| Formula | Space group | System | Theory | d_NN(Au–N) at q = -2 [Å] | Displacement of Au from the lattice site in charge state -2 [Å] |
|---|---|---|---|---|---|
| GaAl7N8 | Cm | Au on Ga's site, an ordered alloy | hybrid DFT (HSE06) | 2.19 | 0.21 |